## VN (Fm-3m), under [110] uniaxial tensile stress
DFT (r2SCAN) results
remark: in r2SCAN the structure is unstable, or nearly so, even before it's strained
separation of the vanadium–nitrogen neighbours most extended by the load at 27.5% applied tensile strain: 2.284 Å
separation of the vanadium–nitrogen neighbours most extended by the load at 30% applied tensile strain: 2.314 Å
separation of the vanadium–nitrogen neighbours most extended by the load at 32.5% applied tensile strain: 2.345 Å
separation of the vanadium–nitrogen neighbours most extended by the load at 35% applied tensile strain: 2.376 Å
separation of the vanadium–nitrogen neighbours most extended by the load at 37.5% applied tensile strain: 2.407 Å
separation of the vanadium–nitrogen neighbours most extended by the load at 40% applied tensile strain: 2.439 Å